DFT results

Calculations on Nb1 Pt1 Ti2 in Fm3̄m, #225 with PBEsol yield a bulk modulus of 188 GPa.